Calculated properties

compound & method & remark & result \\
\hline
osmium(0001) on top of La-terminated lanthanum oxyorthosilicate (010) & r²SCAN+rVV10 with HSE06 band edges & - & barrier height ΦBn 2.59 eV \\
LuRh2(110)/LaSb5O12(10-14) interface & r²SCAN+rVV10 with HSE06 band edges & this method failed a lab check: a barrier's change between two metals on one substrate & barrier height ΦBn 0.966 eV; barrier height ΦBp 3.74 eV \\